Relaxed structures from a DFT study of an O vacancy near the interface of HfO2 on GaAs(110)

They can include metastable forms and reference structures, such as a clean host or a free molecule. Learned potentials proposed many of the starting structures, and made any amorphous part.

A periodic cell (As48Ga48H4Hf39O77), relaxed in HSE06:
216
Lattice="11.3358 0 0 0 12.0234 0 -0.0142 0.5917 27.5038" pbc="T T T"
Ga 8.243 2.3 0.098
As 1.232 0.132 0.294
As 6.925 4.392 0.3
Ga 2.817 2.069 0.434
As 1.305 4.065 0.438
Ga 8.696 10.397 0.452
Ga 8.519 6.198 0.625
Ga 2.636 10.178 0.576
As 1.254 8.109 0.703
As 7.334 8.342 0.656
Ga 2.602 6.063 0.794
Ga 5.841 0.204 2.183
As 9.809 2.192 2.203
Ga 0.007 0.244 2.394
As 4.289 2.132 2.413
Ga 5.652 4.187 2.408
As 4.301 10.257 2.363
Ga 11.303 4.099 2.475
As 4.305 6.22 2.493
Ga 5.688 8.252 2.5
As 9.946 10.265 2.541
As 9.949 6.153 2.569
Ga 11.241 8.218 2.699
As 7.063 0.175 4.344
Ga 8.501 2.163 4.307
As 1.423 0.214 4.412
Ga 2.91 2.162 4.442
As 1.455 4.153 4.429
As 7.062 4.151 4.425
Ga 2.863 10.245 4.393
Ga 2.845 6.187 4.48
Ga 8.46 6.155 4.504
As 1.463 8.213 4.546
As 7.089 8.197 4.497
Ga 8.48 10.225 4.492
As 9.911 2.173 6.346
Ga 0.006 0.18 6.427
Ga 5.675 0.169 6.371
Ga 0.015 4.162 6.423
As 4.242 10.201 6.423
As 4.255 2.161 6.479
Ga 5.667 4.16 6.453
As 4.259 6.171 6.483
As 9.927 6.169 6.466
Ga 0.002 8.185 6.514
Ga 5.654 8.193 6.477
As 9.929 10.191 6.473
Ga 8.503 2.168 8.367
As 1.423 4.163 8.436
Ga 2.816 10.192 8.432
As 7.101 12.171 8.363
Ga 2.824 2.147 8.475
As 7.078 4.16 8.459
Ga 2.839 6.163 8.487
Ga 8.5 6.163 8.46
As 1.427 8.162 8.5
As 7.085 8.175 8.468
Ga 8.522 10.168 8.485
As 1.386 12.184 8.459
Ga 5.665 12.161 10.343
As 9.924 2.18 10.375
Ga 0.023 4.164 10.438
As 4.209 10.176 10.436
As 4.233 2.132 10.479
Ga 5.637 4.139 10.463
As 9.899 6.146 10.47
As 4.255 6.161 10.495
Ga 0.017 8.121 10.506
Ga 5.643 8.19 10.451
As 9.951 10.128 10.5
Ga 11.315 12.181 10.486
As 7.251 12.135 12.216
Ga 8.471 2.227 12.337
As 1.482 4.132 12.435
Ga 8.362 6.173 12.386
Ga 2.752 10.171 12.438
As 6.99 4.162 12.505
As 1.447 8.087 12.517
As 6.962 8.167 12.492
Ga 8.522 10.055 12.498
As 1.392 12.188 12.497
Ga 2.907 2.101 12.571
Ga 2.927 6.116 12.572
Ga 5.654 12.057 13.946
Ga 11.228 4.316 14.245
As 10 2.159 14.26
As 9.697 6.186 14.416
Ga 11.199 8.139 14.381
As 4.083 10.224 14.414
Ga 5.516 8.231 14.526
Ga 11.291 12.085 14.489
As 4.315 2.018 14.561
Ga 5.646 4.119 14.618
As 9.838 10.133 14.6
As 4.112 6.15 14.742
H 9.061 2.172 15.434
O 6.414 11.68 15.628
H 6.493 8.351 15.741
O 0.757 4.665 15.934
O 7.037 4.134 16.009
O 0.619 12.322 16.179
O 0.463 7.952 16.282
Hf 4.345 11.956 16.633
Hf 8.283 5.69 16.743
Hf 1.725 6.355 16.78
O 8.661 7.957 17.194
O 9.181 3.956 17.308
Hf 10.218 9.147 17.266
Hf 7.19 11.648 17.422
O 5.796 1.242 17.489
O 3.149 1.271 17.495
O 6.511 6.354 17.466
Hf 11.149 3.855 17.581
O 2.777 10.823 17.553
Hf 7.021 2.815 17.665
O 2.918 4.948 17.714
O 3.218 7.511 17.661
O 8.378 1.266 17.762
O 5.364 10.524 17.802
O 8.953 10.669 17.756
O 5.16 3.862 17.907
Hf 1.276 12.354 17.958
O 1.252 2.628 18.133
Hf 4.664 5.949 18.119
O 0.341 5.699 18.191
Hf 3.378 3.018 18.459
Hf 3.727 9.384 18.519
O 0.006 10.633 18.646
O 8.788 6.069 18.738
Hf 7.42 7.618 18.957
O 10.744 8.123 18.997
O 10.978 1.173 19.085
O 5.273 7.767 19.269
Hf 9.465 11.972 19.36
O 7.31 11.782 19.53
O 7.226 3.305 19.676
Hf 10.55 6.22 19.827
O 2.154 9.212 19.881
O 2.068 0.819 19.978
O 7.682 9.244 19.983
O 4.476 2.182 20.113
O 2.336 3.765 20.084
O 4.892 5.26 20.06
Hf 0.169 9.393 20.337
O 4.263 10.397 20.257
Hf 0.79 2.426 20.437
Hf 6.346 10.546 20.696
O 7.247 6.792 20.826
O 9.061 1.404 20.869
Hf 8.884 3.485 20.881
Hf 5.623 3.51 21.048
O 10.082 10.781 21.016
O 0.751 6.39 21.12
O 9.436 5.387 21.247
Hf 3.549 0.648 21.284
Hf 5.271 6.868 21.297
O 3.3 7.125 21.465
Hf 2.337 5.157 21.601
O 10.123 8.095 21.55
O 5.465 12.134 21.695
Hf 3.134 9.221 21.76
O 5.3 8.862 21.926
O 0.251 1.303 22.079
O 0.96 3.717 22.139
O 7.303 4.357 22.134
O 1.135 9.011 22.216
O 4.175 4.303 22.316
O 7.566 10.899 22.401
Hf 8.174 6.307 22.619
Hf 9.227 9.637 22.649
O 3.081 11.11 22.589
O 2.963 1.904 22.653
Hf 9.728 0.92 22.768
O 5.989 2.348 22.763
O 9.382 3.026 22.801
Hf 0.261 7.302 23.04
O 5.922 6.53 23.201
O 7.777 8.313 23.291
O 1.85 5.948 23.413
Hf 6.311 12.303 23.472
O 10.023 6.127 23.608
O 10.076 11.174 23.732
Hf 1.001 2.437 23.753
Hf 5.842 8.69 23.936
O 7.999 1.17 24.013
Hf 4.277 3.058 24.03
Hf 7.679 3.203 24
O 3.55 8.886 23.968
O 10.269 8.65 24.105
O 5.575 10.63 24.357
O 4.638 0.981 24.548
O 7.866 5.356 24.495
O 10.738 1.472 24.557
Hf 3.446 11.416 24.578
O 1.745 12.468 24.692
O 2.456 3.254 24.865
O 0.222 4.27 24.884
O 4.059 5.051 24.867
O 6.006 3.565 25.026
Hf 5.872 5.697 25.225
O 0.877 7.327 25.155
Hf 2.064 5.279 25.299
O 0.953 9.91 25.322
Hf 9.866 5.144 25.37
Hf 11.303 11.708 25.36
O 5.74 7.642 25.571
Hf 2.54 8.58 25.673
O 8.877 3.42 25.792
Hf 10.718 8.621 26.023
O 3.407 10.348 26.327
O 3.101 6.817 26.428
O 9.738 6.84 26.555
O 9.989 10.473 26.552
H 3.89 2.637 26.805
H 6.418 8.867 26.968
As 7.047 0.739 27.488

A periodic cell (As48Ga48H4Hf39O77), relaxed in HSE06:
216
Lattice="11.3358 0 0 0 12.0234 0 -0.0142 0.5917 27.5038" pbc="T T T"
Ga 8.215 2.268 0.096
As 1.251 0.102 0.303
As 6.903 4.368 0.28
Ga 2.839 2.041 0.436
As 1.335 4.034 0.439
Ga 8.698 10.368 0.476
Ga 8.51 6.156 0.627
As 7.341 8.31 0.649
Ga 2.661 10.15 0.571
As 1.292 8.074 0.718
Ga 2.634 6.025 0.797
Ga 5.855 0.183 2.197
As 9.816 2.175 2.189
Ga 0.019 0.228 2.402
As 4.305 2.113 2.417
Ga 5.665 4.17 2.409
As 4.314 10.24 2.369
Ga 11.314 4.081 2.462
As 4.326 6.205 2.503
Ga 5.705 8.238 2.503
As 9.958 6.135 2.562
As 9.962 10.248 2.553
Ga 11.256 8.198 2.703
Ga 8.521 2.156 4.302
As 1.435 0.21 4.426
As 7.084 0.168 4.351
Ga 2.924 2.157 4.445
As 1.47 4.15 4.412
As 7.082 4.146 4.419
Ga 2.874 10.239 4.401
Ga 2.862 6.183 4.487
Ga 8.477 6.152 4.505
As 7.109 8.195 4.498
Ga 8.502 10.22 4.507
As 1.475 8.207 4.554
As 9.932 2.181 6.338
Ga 5.695 0.173 6.374
Ga 0.034 4.173 6.402
Ga 5.688 4.168 6.447
As 4.258 10.208 6.43
Ga 0.025 0.189 6.453
As 4.278 2.166 6.478
As 4.284 6.181 6.488
As 9.942 6.178 6.466
Ga 0.022 8.191 6.53
Ga 5.677 8.204 6.479
As 9.952 10.199 6.488
Ga 8.52 2.183 8.356
As 1.462 4.187 8.391
Ga 2.84 10.213 8.448
As 7.121 12.185 8.368
Ga 2.849 2.165 8.476
As 7.095 4.179 8.454
Ga 2.873 6.19 8.502
Ga 8.515 6.187 8.464
As 1.453 8.183 8.514
As 7.1 8.204 8.476
Ga 8.55 10.188 8.503
As 1.413 12.204 8.491
As 9.981 2.206 10.336
Ga 5.68 12.191 10.344
Ga 0.068 4.203 10.379
Ga 5.635 4.177 10.447
As 4.244 2.155 10.489
As 4.268 6.209 10.529
As 9.934 6.175 10.459
Ga 0.06 8.142 10.535
Ga 5.653 8.237 10.46
As 4.204 10.219 10.472
As 10.002 10.159 10.511
Ga 0.025 12.209 10.544
As 7.285 12.184 12.207
Ga 8.498 2.279 12.252
As 1.528 4.177 12.347
As 7.032 4.194 12.446
Ga 8.387 6.216 12.365
As 7.025 8.232 12.465
Ga 8.573 10.12 12.497
Ga 2.742 10.213 12.499
Ga 2.911 2.135 12.587
As 1.463 8.114 12.573
As 1.369 12.236 12.639
Ga 2.982 6.146 12.66
Ga 5.676 12.104 13.93
As 10.019 2.343 14.203
Ga -0.006 4.5 14.168
As 9.673 6.243 14.413
Ga 11.188 8.193 14.422
As 4.156 10.239 14.417
Ga 5.705 4.16 14.541
Ga 5.645 8.254 14.52
As 4.35 2.062 14.563
Ga 11.137 12.235 14.626
As 9.808 10.197 14.668
As 4.305 6.182 14.765
H 8.971 2.405 15.296
O 1.124 5.045 15.484
O 6.465 11.707 15.603
H 6.6 8.481 15.74
O 7.031 4.122 15.978
O 0.399 8.023 16.32
O 0.097 0.728 16.505
Hf 4.348 11.968 16.623
Hf 8.332 5.621 16.75
Hf 1.55 6.264 16.86
O 8.655 7.918 17.204
Hf 10.228 9.092 17.311
O 9.072 3.837 17.358
O 6.533 6.305 17.438
Hf 7.212 11.623 17.385
O 3.044 1.235 17.465
O 5.831 1.203 17.487
O 2.73 10.784 17.489
Hf 10.368 2.316 17.617
Hf 6.911 2.87 17.637
O 3.232 7.502 17.64
O 8.499 1.32 17.665
O 2.889 4.936 17.721
O 5.356 10.53 17.766
O 8.966 10.674 17.801
O 5.08 3.793 17.874
Hf 4.636 5.953 18.012
O 0.246 5.571 18.125
Hf 1.284 12.208 18.071
O 1.022 2.521 18.239
Hf 3.185 3.046 18.405
Hf 3.704 9.317 18.472
O 8.727 5.995 18.738
O 0.056 10.447 18.67
Hf 7.419 7.592 18.917
O 10.8 0.931 19.109
O 10.628 8.003 19.05
O 5.279 7.768 19.226
O 7.252 11.803 19.489
Hf 9.324 11.694 19.592
O 7.164 3.212 19.669
Hf 10.544 6.039 19.681
O 2.153 9.1 19.865
O 7.681 9.295 19.877
O 1.919 0.691 19.985
O 4.917 5.244 19.991
O 4.325 2.172 20.059
O 2.218 3.774 20.058
O 4.212 10.361 20.214
Hf 0.678 2.44 20.446
Hf 0.172 9.198 20.376
Hf 6.275 10.496 20.652
O 7.258 6.831 20.817
Hf 8.813 3.355 20.902
O 8.953 1.244 20.965
Hf 5.538 3.471 20.977
O 0.684 6.41 21.072
O 10.126 10.613 21.09
Hf 3.475 0.617 21.247
O 9.421 5.249 21.185
Hf 5.265 6.82 21.252
O 3.296 7.078 21.453
Hf 2.269 5.166 21.573
O 5.412 12.117 21.615
O 10.053 8.039 21.665
Hf 3.125 9.174 21.744
O 5.29 8.839 21.881
O 0.172 1.285 22.091
O 0.896 3.697 22.127
O 7.225 4.346 22.113
O 1.139 8.936 22.233
O 4.104 4.273 22.252
O 7.527 10.851 22.342
O 2.9 1.869 22.62
Hf 8.184 6.243 22.558
O 3.057 11.071 22.561
O 5.934 2.324 22.715
Hf 9.194 9.57 22.736
O 9.314 2.982 22.832
Hf 9.677 0.891 22.867
Hf 0.208 7.254 23.063
O 5.871 6.513 23.173
O 7.746 8.258 23.324
O 1.785 5.901 23.391
Hf 6.259 12.276 23.404
O 9.995 6.047 23.592
Hf 0.96 2.41 23.748
O 10.025 11.138 23.8
Hf 5.812 8.651 23.909
O 3.532 8.848 23.947
O 7.914 1.141 24.035
Hf 4.226 3.04 23.974
Hf 7.598 3.186 23.991
O 10.25 8.594 24.175
O 5.543 10.605 24.301
O 4.601 0.952 24.494
O 7.817 5.325 24.466
O 10.72 1.442 24.608
Hf 3.424 11.378 24.553
O 1.722 12.427 24.676
O 2.426 3.22 24.847
O 4.01 5.039 24.797
O 0.185 4.232 24.901
O 5.93 3.541 25.011
Hf 5.823 5.684 25.186
O 0.879 7.281 25.169
Hf 2.033 5.25 25.294
O 0.95 9.867 25.336
Hf 9.815 5.093 25.363
Hf 11.305 11.666 25.399
O 5.7 7.622 25.555
Hf 2.545 8.541 25.67
O 8.817 3.381 25.776
Hf 10.73 8.572 26.081
O 3.411 10.315 26.309
O 3.108 6.774 26.42
O 9.737 6.78 26.561
O 10.009 10.427 26.598
H 3.893 2.607 26.791
H 6.427 8.849 26.958
As 7.041 0.7 27.499

A periodic cell (As48Ga48H4Hf39O77, charge -1, net moment 1 μB), relaxed in HSE06:
216
Lattice="11.3358 0 0 0 12.0234 0 -0.0142 0.5917 27.5038" pbc="T T T"
Ga 8.238 2.297 0.073
As 1.243 0.125 0.304
As 6.92 4.386 0.298
Ga 2.827 2.061 0.443
As 1.327 4.058 0.451
Ga 8.701 10.388 0.452
Ga 8.522 6.181 0.624
Ga 2.643 10.168 0.57
As 1.264 8.102 0.714
As 7.34 8.33 0.657
Ga 2.614 6.061 0.794
Ga 5.85 0.2 2.189
As 9.811 2.188 2.197
Ga 0.011 0.242 2.396
As 4.299 2.127 2.423
Ga 5.66 4.183 2.407
As 4.309 10.253 2.363
Ga 11.311 4.091 2.471
As 4.316 6.217 2.496
Ga 5.697 8.249 2.499
As 9.95 10.261 2.545
As 9.956 6.147 2.569
Ga 11.247 8.214 2.699
As 7.071 0.175 4.35
Ga 8.511 2.162 4.303
As 1.429 0.213 4.415
Ga 2.916 2.162 4.445
As 7.069 4.15 4.426
As 1.46 4.152 4.43
Ga 2.869 10.243 4.39
Ga 2.851 6.186 4.477
Ga 8.468 6.153 4.502
As 1.467 8.212 4.549
As 7.097 8.196 4.497
Ga 8.488 10.224 4.494
As 9.917 2.174 6.345
Ga 0.013 0.182 6.429
Ga 5.681 0.171 6.373
Ga 0.021 4.163 6.422
As 4.246 10.203 6.422
As 4.261 2.162 6.482
Ga 5.673 4.162 6.452
As 4.264 6.173 6.48
As 9.932 6.171 6.465
Ga 0.009 8.187 6.516
Ga 5.66 8.195 6.474
As 9.936 10.194 6.475
Ga 8.509 2.172 8.367
As 1.427 4.168 8.433
Ga 2.821 10.197 8.432
As 7.105 12.176 8.365
Ga 2.829 2.152 8.477
As 7.083 4.164 8.458
Ga 2.845 6.167 8.484
Ga 8.504 6.167 8.458
As 1.431 8.167 8.502
As 7.09 8.181 8.463
Ga 8.527 10.174 8.486
As 1.391 12.189 8.463
Ga 5.668 12.169 10.346
As 9.928 2.185 10.373
Ga 0.026 4.172 10.436
Ga 5.645 8.2 10.446
As 4.21 10.185 10.436
As 4.234 2.139 10.48
Ga 5.641 4.145 10.465
As 4.259 6.169 10.487
As 9.901 6.153 10.466
Ga 0.018 8.129 10.508
As 9.954 10.137 10.498
Ga 11.321 12.188 10.493
As 7.246 12.148 12.219
Ga 8.479 2.233 12.339
As 1.484 4.146 12.425
Ga 8.362 6.183 12.384
Ga 2.75 10.179 12.443
As 6.996 4.167 12.501
As 1.444 8.097 12.516
As 6.967 8.181 12.478
Ga 8.524 10.072 12.498
As 1.389 12.196 12.507
Ga 2.903 2.112 12.573
Ga 2.932 6.127 12.565
Ga 5.64 12.07 13.949
Ga 11.235 4.337 14.242
As 10.009 2.178 14.258
As 9.696 6.202 14.406
Ga 11.19 8.162 14.382
As 4.08 10.231 14.415
Ga 5.522 8.243 14.513
Ga 11.283 12.096 14.51
As 4.307 2.034 14.56
Ga 5.647 4.13 14.616
As 9.824 10.151 14.597
As 4.13 6.162 14.717
H 9.065 2.197 15.426
O 6.403 11.696 15.617
H 6.511 8.362 15.716
O 0.778 4.71 15.898
O 7.023 4.143 16.002
O 0.602 12.314 16.2
O 0.467 7.992 16.262
Hf 8.278 5.704 16.737
Hf 1.734 6.377 16.749
Hf 4.32 11.975 16.655
O 8.656 7.965 17.181
O 9.189 3.974 17.266
Hf 10.221 9.152 17.286
Hf 7.184 11.651 17.411
O 5.769 1.238 17.495
O 3.116 1.29 17.507
O 6.501 6.365 17.451
Hf 11.147 3.905 17.582
O 3.241 7.522 17.636
O 2.758 10.839 17.57
O 8.351 1.27 17.738
Hf 7.006 2.813 17.662
O 2.923 4.957 17.682
O 5.341 10.519 17.777
O 8.943 10.668 17.76
O 5.145 3.855 17.916
Hf 1.239 12.365 17.997
O 1.2 2.628 18.15
O 0.38 5.775 18.144
Hf 4.667 5.948 18.119
Hf 3.342 3.037 18.478
Hf 3.713 9.385 18.508
O 8.776 6.078 18.723
O -0.004 10.613 18.661
Hf 7.42 7.623 18.954
O 10.719 8.111 18.999
O 10.917 1.157 19.119
O 5.275 7.764 19.273
Hf 9.429 11.94 19.41
O 7.266 11.765 19.504
O 7.267 3.29 19.652
Hf 10.562 6.164 19.793
O 2.146 9.189 19.879
O 2.028 0.801 19.994
O 7.685 9.249 19.977
O 4.451 2.203 20.122
O 2.3 3.829 20.065
O 4.926 5.256 20.051
O 4.257 10.373 20.248
Hf 0.159 9.363 20.345
Hf 0.707 2.481 20.455
Hf 6.326 10.533 20.695
Hf 9.011 3.419 20.834
O 7.254 6.797 20.826
O 8.936 1.291 20.937
Hf 5.675 3.508 21.024
O 10.082 10.75 21.033
O 0.738 6.392 21.125
O 9.443 5.35 21.229
Hf 3.518 0.668 21.277
Hf 5.275 6.857 21.297
O 3.305 7.119 21.459
Hf 2.339 5.159 21.605
O 10.116 8.098 21.581
O 5.446 12.129 21.677
Hf 3.132 9.216 21.753
O 5.3 8.855 21.927
O 0.26 1.291 22.116
O 0.985 3.725 22.179
O 7.299 4.354 22.152
O 1.139 9.005 22.224
O 4.192 4.301 22.295
O 7.536 10.861 22.407
Hf 8.19 6.273 22.594
O 3.085 11.107 22.584
O 2.964 1.904 22.675
Hf 9.22 9.628 22.667
Hf 9.735 0.925 22.787
O 5.994 2.338 22.751
O 9.399 3.014 22.818
Hf 0.256 7.298 23.039
O 5.917 6.53 23.203
O 7.783 8.29 23.302
O 1.855 5.968 23.423
Hf 6.309 12.299 23.448
O 10.031 6.107 23.6
Hf 1.008 2.424 23.768
O 10.068 11.168 23.754
Hf 5.86 8.689 23.928
O 7.988 1.164 24.022
Hf 4.28 3.063 24.007
Hf 7.67 3.199 23.963
O 3.549 8.885 23.967
O 10.263 8.639 24.126
O 5.574 10.628 24.358
O 4.648 0.978 24.542
O 7.871 5.352 24.492
O 10.749 1.468 24.603
Hf 3.461 11.411 24.568
O 1.751 12.448 24.707
O 4.059 5.058 24.849
O 2.47 3.25 24.879
O 0.23 4.269 24.908
O 6.004 3.568 25.017
Hf 5.875 5.699 25.2
O 0.874 7.318 25.173
Hf 2.068 5.276 25.294
O 0.952 9.893 25.337
Hf 9.863 5.133 25.362
Hf 11.304 11.701 25.368
O 5.747 7.643 25.568
Hf 2.544 8.575 25.661
O 8.875 3.416 25.797
Hf 10.723 8.607 26.031
O 3.408 10.339 26.328
O 3.106 6.815 26.434
O 9.74 6.819 26.564
O 9.993 10.463 26.571
H 3.906 2.623 26.824
H 6.424 8.844 26.968
As 7.049 0.73 27.497

A periodic cell (As48Ga48H4Hf39O77, charge -1, net moment 1 μB), relaxed in HSE06:
216
Lattice="11.3358 0 0 0 12.0234 0 -0.0142 0.5917 27.5038" pbc="T T T"
As 7.055 0.109 0
Ga 8.21 2.276 0.072
As 1.251 0.103 0.317
As 6.898 4.373 0.277
Ga 2.846 2.036 0.447
As 1.354 4.033 0.451
Ga 8.696 10.367 0.481
Ga 8.512 6.151 0.628
Ga 2.655 10.149 0.584
As 1.286 8.075 0.727
As 7.341 8.307 0.652
Ga 2.636 6.033 0.804
Ga 5.86 0.182 2.203
As 9.811 2.176 2.184
Ga 0.015 0.231 2.406
As 4.312 2.111 2.426
Ga 5.669 4.169 2.407
As 4.318 10.238 2.373
Ga 11.318 4.075 2.46
As 4.329 6.204 2.508
Ga 5.707 8.235 2.503
As 9.962 6.131 2.562
As 9.96 10.248 2.557
Ga 11.254 8.198 2.707
Ga 8.524 2.153 4.302
As 1.437 0.206 4.42
As 7.087 0.164 4.356
Ga 2.927 2.153 4.449
As 1.47 4.143 4.414
As 7.084 4.141 4.418
Ga 2.877 10.234 4.403
Ga 8.482 6.145 4.504
Ga 2.862 6.177 4.489
As 7.112 8.188 4.493
Ga 8.502 10.214 4.509
As 1.476 8.203 4.556
As 9.93 2.172 6.34
Ga 0.027 0.181 6.441
Ga 5.697 0.166 6.38
Ga 0.035 4.162 6.405
Ga 5.69 4.161 6.446
As 4.261 10.199 6.429
As 4.28 2.16 6.478
As 4.281 6.171 6.488
As 9.947 6.17 6.463
Ga 0.026 8.184 6.533
Ga 5.677 8.192 6.471
As 9.953 10.19 6.484
Ga 8.523 2.173 8.366
As 1.458 4.174 8.394
As 7.097 4.169 8.448
Ga 2.844 10.201 8.449
As 7.121 12.176 8.372
Ga 2.851 2.155 8.476
Ga 2.872 6.173 8.507
Ga 8.519 6.174 8.461
As 1.455 8.171 8.515
As 7.103 8.187 8.457
Ga 8.547 10.176 8.496
As 1.416 12.192 8.465
As 9.975 2.19 10.347
Ga 0.064 4.185 10.388
Ga 5.646 4.159 10.449
Ga 5.645 8.208 10.432
Ga 5.687 12.183 10.359
As 4.246 2.145 10.483
As 4.262 6.184 10.529
As 9.934 6.162 10.454
Ga 0.052 8.136 10.533
As 9.989 10.149 10.496
As 4.218 10.201 10.464
Ga 0.024 12.192 10.505
As 7.279 12.18 12.226
Ga 8.548 2.252 12.319
As 1.514 4.165 12.356
As 7.048 4.163 12.441
Ga 8.381 6.198 12.361
As 7.011 8.208 12.425
Ga 8.545 10.098 12.48
Ga 2.76 10.184 12.494
Ga 2.906 2.129 12.58
As 1.448 8.106 12.567
As 1.393 12.206 12.553
Ga 2.957 6.141 12.663
Ga 5.654 12.106 13.946
Ga 11.319 4.455 14.201
As 10.082 2.276 14.256
As 9.665 6.218 14.407
Ga 11.153 8.176 14.409
As 4.149 10.234 14.434
Ga 5.677 4.191 14.509
Ga 5.64 8.251 14.483
Ga 11.225 12.12 14.534
As 4.335 2.074 14.557
As 9.78 10.173 14.61
As 4.282 6.2 14.753
H 9.048 2.348 15.349
O 1.15 5.133 15.438
O 6.417 11.726 15.633
H 6.654 8.434 15.66
O 6.972 4.237 15.947
O 0.364 8.044 16.312
O 0.469 12.276 16.28
Hf 8.243 5.77 16.736
Hf 4.35 11.987 16.674
Hf 1.47 6.278 16.889
O 8.626 8.028 17.211
Hf 10.232 9.163 17.309
Hf 7.254 11.78 17.383
O 3.057 1.283 17.493
O 5.797 1.279 17.5
O 8.871 4.015 17.453
O 6.468 6.421 17.456
O 8.444 1.47 17.555
Hf 6.871 2.976 17.616
O 2.761 10.829 17.558
O 3.185 7.543 17.668
O 2.814 4.991 17.772
O 5.377 10.577 17.836
O 8.975 10.762 17.764
O 5.018 3.879 17.851
Hf 10.212 2.652 17.985
O 0.097 5.457 18.048
Hf 4.575 6.007 18.03
Hf 1.247 12.284 18.017
O 1.002 2.515 18.259
Hf 3.165 3.078 18.416
Hf 3.705 9.365 18.507
O 8.697 6.143 18.745
O 11.316 10.47 18.746
Hf 7.395 7.692 18.936
O 10.71 7.992 19.002
O 10.757 0.955 19.074
O 5.256 7.848 19.269
O 7.293 11.85 19.485
Hf 9.373 11.652 19.615
O 7.098 3.265 19.661
Hf 10.517 6.043 19.662
O 2.155 9.129 19.901
O 7.752 9.365 19.923
O 1.929 0.714 20.04
O 4.877 5.291 20.007
O 4.321 2.205 20.072
O 2.218 3.792 20.086
O 4.193 10.431 20.256
Hf 0.176 9.181 20.386
Hf 0.746 2.419 20.524
Hf 6.278 10.556 20.626
Hf 8.83 3.32 20.825
O 7.24 6.885 20.823
O 8.968 1.204 20.996
Hf 5.533 3.506 20.989
O 9.392 5.242 21.139
O 0.677 6.414 21.055
O 10.159 10.605 21.145
Hf 3.496 0.627 21.25
Hf 5.251 6.865 21.259
O 3.284 7.11 21.488
Hf 2.274 5.188 21.586
O 5.449 12.154 21.615
O 10.043 8.03 21.661
Hf 3.121 9.209 21.772
O 5.286 8.88 21.892
O 7.22 4.362 22.107
O 0.188 1.284 22.154
O 0.938 3.7 22.181
O 4.093 4.294 22.276
O 1.137 8.942 22.262
O 7.521 10.858 22.357
Hf 8.187 6.242 22.527
O 2.914 1.872 22.643
O 3.076 11.098 22.6
O 5.935 2.344 22.726
Hf 9.188 9.582 22.74
O 9.316 2.987 22.82
Hf 9.675 0.914 22.891
Hf 0.203 7.26 23.06
O 5.858 6.535 23.175
O 7.748 8.261 23.328
O 1.778 5.92 23.403
Hf 6.269 12.289 23.416
O 9.999 6.035 23.568
Hf 0.968 2.411 23.797
O 10.006 11.148 23.832
Hf 5.827 8.675 23.909
Hf 4.227 3.056 23.984
Hf 7.592 3.21 23.951
O 3.537 8.866 23.964
O 7.911 1.163 24.053
O 10.245 8.592 24.178
O 5.551 10.625 24.328
O 4.617 0.974 24.519
O 7.818 5.343 24.451
Hf 3.439 11.406 24.579
O 10.72 1.454 24.656
O 1.723 12.436 24.711
O 4.007 5.061 24.809
O 2.437 3.231 24.886
O 0.189 4.241 24.924
O 5.935 3.568 25.008
Hf 5.825 5.704 25.169
O 0.872 7.286 25.182
Hf 9.807 5.102 25.347
Hf 2.032 5.266 25.302
O 0.942 9.869 25.349
Hf 11.295 11.672 25.414
O 5.708 7.641 25.556
Hf 2.541 8.556 25.67
O 8.813 3.399 25.772
Hf 10.727 8.572 26.081
O 3.407 10.323 26.328
O 3.103 6.793 26.432
O 9.732 6.777 26.561
O 10.005 10.426 26.614
H 3.907 2.586 26.811
H 6.43 8.836 26.959
